DFT results

crystal & case & method & remark & result \\
\hline
amorphous Ga-Zn mixed oxide with a molar Ga-to-Zn ratio of 2:1 & O atom (bonded to 1 Ga and 2 Zn at 1.85 to 1.99 Å), non-defective cell, melt-quench realization 8 & r²SCAN & such values missed their lab check; a learned potential made the glass & ¹⁷O QCC (C_Q) -3.34 MHz; electric field gradient asymmetry parameter 0.45 \\
amorphous In-Zn mixed oxide with a molar In-to-Zn ratio of 1:3 & O atom (bonded to 3 In and 1 Zn; 3.85 Å from the defect) at interstitial H (charge +1; as a hydroxyl; nearest metals Zn at 2.4 Å, In at 2.5 Å, Zn at 2.5 Å, In at 2.6 Å and Zn at 3.0 Å) & HSE06 on r2SCAN geometries & such values missed their lab check; a learned potential made the glass; the sign means little, as η is near 1 & ¹⁷O QCC (C_Q) -1.86 MHz \\
amorphous In-Ga-Zn oxide (In:Ga:Zn = 2:3:1) & O atom (bonded to 2 In and 2 Ga; 2.77 Å from the defect) at an O vacancy (charge +2; the missing O was bonded to 1 In and 2 Ga; nearest metals Ga at 2.4 Å, In at 2.5 Å, Ga at 3.4 Å, In at 3.4 Å and Ga at 3.4 Å) & LAK on r2SCAN geometries & such values missed their lab check; a learned potential made the glass; includes a lasting rearrangement of the glass; the sign means little, as η is near 1 & ¹⁷O QCC (C_Q) 2.49 MHz \\
amorphous In-Ga-Zn oxide (In:Ga:Zn = 1:4:1) & O atom (bonded to 2 Ga and 1 Zn at 1.87 to 1.93 Å), defect-free, quenched sample 3 & HSE06 on r2SCAN geometries & such values missed their lab check; a learned potential made the glass; the sign means little, as η is near 1 & ¹⁷O QCC (C_Q) 4.68 MHz \\